Calculated properties

crystal, space group, case, functional, remark, result
Ni6Zn3In, "P2_1/m, monoclinic", -, r2SCAN+rVV10, -, volume per atom 11.9 Å^3/atom
MnRh16Pt7, "Cm, monoclinic", -, r²SCAN, -, formation energy per atom -0.07 eV atom⁻¹
ZrIn3, "I4/mmm, tetragonal", -, r²SCAN, -, D_calc 8.08 g/cm3; energy above the convex hull of competing phases -7 meV per atom; cohesive energy of the solid 3.56 eV atom⁻¹; total density of states (TDOS) at EF 0.32 per eV per atom
CaTi3N4(100) slab, "I4/mmm, tetragonal", -, r²SCAN, "on (100), C next to Ti, H to Ca, N and Ti", "ΔE‡_diss(CH4*, r²SCAN) 1.07 eV; dissociative adsorption barrier of gas-phase CH4 (r2SCAN) 0.937 eV; transition-state energy ETS for dissociative adsorption of CH4 (r²SCAN) 0.94 eV"
SmNiSi3, "Cmmm, orthorhombic", -, r²SCAN, -, average energy of a set of vacancies 2.11 eV
La3N2, R-3m, -, r²SCAN, -, volume per atom 23.1 Å^3/atom
TaPd2, Immm, (013) surface, r²SCAN, -, E_vac − EF 4.69 eV
Fe2B7, "Pbam, orthorhombic", -, r²SCAN, the magnetic order is undecided, magnetic moment per atom 0.00 Bohr magnetons per atom